Computed values

[r2SCAN+rVV10] P42/mnm MoO2(101) on a Pca21 HfO2(210) substrate: shortest distance across = 2.05 Å, interface dipole = -0.390 eV
[r2SCAN+rVV10] P-3m1 SnSe2(0001) on Fd-3m Si(111), fit 2: shortest distance across = 2.33 Å
[r2SCAN+rVV10] P63/mmc Ru(10-10) on a P-4m2 Ga2AsP(001) [zincblende (100)] substrate: shortest distance across = 2.29 Å, interface dipole = 0.448 eV
[r2SCAN+rVV10] Fd-3m YNi2(111) on a P63/mmc Ru(0001) substrate, lattice match 2: shortest distance across = 2.44 Å
[r2SCAN+rVV10] Im-3m Na(110) on a P2/c YTaO4(001) substrate: shortest distance across = 2.25 Å, interface dipole = -0.417 eV
[r2SCAN+rVV10] Pm-3m NiAl(111) on a Cmcm AgCuS(100) substrate: shortest distance across = 2.20 Å, interface dipole = -0.411 eV
[r2SCAN+rVV10] Im-3m W(110) on an I4/mmm Ba4Sb2O(001) substrate, lattice match 2: shortest distance across = 2.89 Å, interface dipole = 2.66 eV
[r2SCAN+rVV10] Fm-3m TiN(100) on an Ibam SiSe2(010) substrate: shortest distance across = 2.87 Å, interface dipole = -1.07 eV
[r2SCAN+rVV10] Fm-3m Au(110) on an Ia-3d Y3Al5O12(110) substrate: shortest distance across = 2.09 Å
[r2SCAN+rVV10] F-43m ZnTe(110) on an Ia-3d Y3Al5O12(110) substrate: shortest distance across = 1.93 Å
[r2SCAN+rVV10] R-3m PtCoO2(01-12) on a P63/mmc InGaO3(11-20) substrate: shortest distance across = 1.95 Å, interface dipole = 0.495 eV
[r2SCAN+rVV10] Pnma MoGe2(001) on a P-4m2 InGaSb2(100) [zincblende (110)] substrate: shortest distance across = 2.67 Å, interface dipole = 0.0246 eV
[r2SCAN+rVV10] P4/mmm MnAl(001) on P63/mmc GaSe(0001): shortest distance across = 2.42 Å
[r2SCAN+rVV10] Fm-3m Al(100) on a Pca21 ZrO2(100) substrate: shortest distance across = 1.78 Å, interface dipole = 0.364 eV
[r2SCAN+rVV10] P4/mmm MnAl(001) on a Fd-3m CoAl2O4(110) substrate, lattice match 2: shortest distance across = 2.04 Å, interface dipole = -0.556 eV
[r2SCAN+rVV10] P4/mmm CoPt(101) on a P21/c La2Si2O7(001) substrate: shortest distance across = 1.95 Å, interface dipole = 1.58 eV
[r2SCAN+rVV10] Pm-3m ZrRh3(100) on a Fm-3m BaO(100) substrate, lattice match 2: shortest distance across = 2.12 Å, interface dipole = 3.00 eV
[r2SCAN+rVV10] Cmce Ga(001) on an Amm2 BaTiO3(010) substrate: shortest distance across = 1.90 Å, interface dipole = 0.763 eV
[r2SCAN+rVV10] Fm-3m Au(111) on an I41/a CaMoO4(112) substrate: shortest distance across = 2.31 Å, interface dipole = 0.323 eV
[r2SCAN+rVV10] P213 RuSi(100) on a R3m Ga3PO7(11-20) substrate: shortest distance across = 1.68 Å
[r2SCAN+rVV10] Fm-3m HfN(100) on a P21 HfZrO4(001) [ferroelectric hafnia (100)] substrate: shortest distance across = 2.05 Å, interface dipole = -1.63 eV
[r2SCAN+rVV10] P3121 IrGe4(0001) on a P-3m1 Ge2Sb2Te5(0001) substrate: shortest distance across = 2.63 Å, interface dipole = -0.112 eV
[r2SCAN+rVV10] Pm-3m LaZn(110) on a Fm-3m CaF2(110) substrate, lattice match 2: shortest distance across = 2.52 Å, interface dipole = 2.41 eV
[r2SCAN+rVV10] I4/mcm Ta2B(001) on F-43m BeS(110): shortest distance across = 2.46 Å, interface dipole = 0.684 eV
[r2SCAN+rVV10] Pm-3n Nb3Au(110) on a Pm-3m BaZrO3(110) substrate: shortest distance across = 2.10 Å, interface dipole = 1.47 eV
[r2SCAN+rVV10] Pm-3m LaSn3(100) on a P-31m PbSb2O6(10-12) substrate: shortest distance across = 2.11 Å, interface dipole = -0.944 eV
[r2SCAN+rVV10] P4/nmm HfSiS(001) on a P63mc CdSe(10-10) substrate: shortest distance across = 2.95 Å, interface dipole = -0.137 eV
[r2SCAN+rVV10] P-4m2 Si3Ge(110) [diamond structure (100)] on an I4mm Pb2ZrTiO6(100) [perovskite (110)] substrate, lattice match 2: shortest distance across = 1.63 Å
[r2SCAN+rVV10] P6/mmm HfB2(10-11) on an I-42d AgInS2(101) substrate: shortest distance across = 1.87 Å, interface dipole = -0.572 eV
[r2SCAN+rVV10] R-3m MgB9N(0001) on a Fdd2 PdF4(100) substrate: shortest distance across = 1.38 Å
[r2SCAN+rVV10] Pm-3m TiTc(100) on a 6H SiC(10-10) substrate: shortest distance across = 2.09 Å, interface dipole = -1.02 eV
[r2SCAN+rVV10] Pnma PtGe(001) on an Imma Zn2SnO4(011) [spinel (111)] substrate: shortest distance across = 1.78 Å, interface dipole = -0.966 eV